r2SCAN + harmonic transition-state theory gives H_i migration in NiSi2 (nickel silicide) (Fm-3m) (no tunneling, under 1 bar of H2, as if the solution stayed dilute and no compound formed) (remark: not checked against measurements; reaching this path from the most stable site may cost more) a log10 of the permeability in atoms/(m s) (100 °C) of -6.7, a log10 of the permeability in atoms/(m s) (400 °C) of 4.8 and a log10 of the permeability in atoms/(m s) (800 °C) of 10.2.